Computed values

r2SCAN+rVV10 gives the removal of one surface atom as SiCl(g) on partially Cl-substituted Si(111):H (one H per top Si atom, 2.6 H nm⁻² exchanged for Cl) (1.15 nm² surface cell) (remark: not checked against measurements; an upper bound) an energy cost of removal at the easiest site found, with any ligands abstracted from the surface of 6.39 eV.